Q: What does r²SCAN give for neutral Va_Sn (site 2 of 3) in ordered Sn0.3Si0.7 (Imm2) (30-atom simulation cell, Sn-rich chemical potentials)?
A: The formation energy is 1.15 eV.

Q: What does HSE06 give for Mg2Pb2Se3Te (P1)?
A: The lattice constant a is 4.167 Å, the lattice constant b is 7.233 Å, the lattice constant c is 7.564 Å, the density is 6.386 g/cm³, the mean distance to the nearest neighbour is 2.793 Å and the shortest distance between two atoms is 2.655 Å.

Q: What does GGA-PBEsol give for WCrFeAl (F-43m)?
A: The lowest optical phonon at the zone centre (negative if imaginary) is 172.1 cm⁻¹.

Q: What does LDA give for the (10-10) surface of Ca3ZnAl3Sn2 intermetallic (P-62m) (6.3 Å slab) (remark: doubtful: it includes the strain energy of another functional's geometry)?
A: The surface energy is 1.02 J/m².